{"compound": "ZnMgLi2As2", "space_group": "P-4m2", "system": "superlattice period 2 + 2", "method": "LDA", "volume per atom [Å³ per atom]": 17.5}
{"compound": "Sn3Si2Ge", "space_group": "Imm2", "system": "(001)-plane biaxial strain: -1.5%", "method": "PBEsol", "volume per atom [Å³ per atom]": 26.8}
{"compound": "BaGeF6 (barium hexafluorogermanate)", "space_group": "R-3m", "system": "at the lattice parameters of BaSiF6", "method": "vdW-DF3-opt1", "theoretical energy band gap [eV]": 6.08}
{"compound": "SnGe5S2Te4", "space_group": "Cm", "method": "r²SCAN", "hole effective mass (harmonic mean over directions) [m_0]": 0.240}